Computed values

At the scalar-relativistic LDA level, the Ge + Kr system (two neutral atoms in free space) (lowest electronic state found, head-on collision, by centre-of-mass energy) (remark: not checked against measurements) shows a minimum approach distance at an energy of 1 eV of 2.140 angstrom, a minimum approach distance at an energy of 3 eV of 1.931 angstrom, a minimum approach distance at an energy of 10 eV of 1.652 angstrom, a minimum approach distance at an energy of 30 eV of 1.378 angstrom, a minimum approach distance at an energy of 100 eV of 1.075 angstrom and a minimum approach distance at an energy of 300 eV of 0.824 angstrom.
According to rev-vdW-DF2, a bilayer of WSSe (Se-W-S from the bottom) on MoSSe (Se-Mo-S from the bottom) sliding from AbA BcB to AbA CaC stacking (sites lettered from the bottom, anions in capitals, strained to a common lattice) (remark: not checked against measurements; sensitive to the choice of valence shells) has an E<sub>b</sub> per unit area between layers stacked AbA CaC of 23.15 meV Å⁻², an E<sub>barrier</sub> for sliding from AbA CaC of 21.15 meV per unit cell, a barrier height per area ΔE/A for sliding out of AbA CaC stacking of 2.340 meV Å⁻², a sliding barrier (out of AbA BcB stacking) of 12.17 meV per unit cell and a maximum lateral restoring force per unit area for interlayer sliding out of AbA CaC stacking of 597 MPa.
According to r2SCAN+rVV10, one Au atom on defect-free freestanding single-layer 1H-WS<sub>2</sub> (where it lands) has a net Bader charge of Au of -0.08 e, a m<sub>Hirshfeld</sub>(Au) of 0.68 μ_B, a total magnetic moment of 1 μ_B and a shortest Au–S interatomic distance of 2.32 angstrom.
According to rev-vdW-DF2, PhEt adsorbed on Ru(10-11) (PhEt: ethylbenzene) (remark: this method missed its lab check on binding energies) has a harmonic ΔG<sub>ads</sub> at 200 °C, 10 Pa of -1.45 eV, a harmonic ΔG<sub>ads</sub> at 300 °C, 10 Pa of -1.14 eV and a harmonic ΔG<sub>ads</sub> at 400 °C, 10 Pa of -0.85 eV.
According to r2SCAN+rVV10, a short-circuited metal-insulator-metal stack (metal: Cr(111), insulator: wurtzite Al<sub>0.75</sub>Sc<sub>0.25</sub>N(0001)) (8 cation planes thick, ordered alloy with zigzag chains of the rarer cation, bcc Cr strained to fit the film, abrupt single-domain model) (remark: not checked against measurements; the electrode is strained by up to 7.1%; an electrode reconstructed; sensitive to spin) has an internal electric field along the film normal (positive along the polarization) of 0.4 MV/cm.
At the HISS level, Al_In with added H near the a-HfO<sub>2</sub>/a-In<sub>3</sub>GaZn<sub>2</sub>O<sub>8</sub> interface (6.9 Å into the amorphous In3GaZn2O8 from interface 1) (remark: one site in one model; includes a wider rearrangement of the stack; not checked against measurements) shows a ΔE of the passivation reaction with H<sub>2</sub> molecules as reference, E<sub>F</sub> = midgap of a-In<sub>3</sub>GaZn<sub>2</sub>O<sub>8</sub> (ΔE < 0 exothermic) of -2.32 eV.
According to HSE06 hybrid DFT, N on O's site in amorphous In-Zn oxide (In:Zn = 1:5) (at an O site originally bonded to Zn at 2.00 Å, Zn at 2.11 Å, In at 2.15 Å, In at 2.21 Å) (remark: a learned potential made the glass; not checked against measurements, and a related check on crystals missed; a single hole may be bound too weakly; one site in one model) has an effective two-electron correlation energy (U_eff) of -0.24 eV.
According to harmonic transition-state theory on rev-vdW-DF2, the reaction cyclo[CCHCHCHCH]* → cyclo[CCCHCHCH]* + H* on Al-terminated Al3Ti(110) (remark: this method missed its lab check on barriers) has a log10 of the forward rate coefficient in s⁻¹ at 200 °C of 4.7, a log10 of the forward rate coefficient in s⁻¹ at 300 °C of 6.1, a log10 of the forward rate coefficient in s⁻¹ at 400 °C of 7.1 and a log10 of the reverse rate coefficient in s⁻¹ per surface site at 300 °C, for unit coverages of the reacting species of 4.2.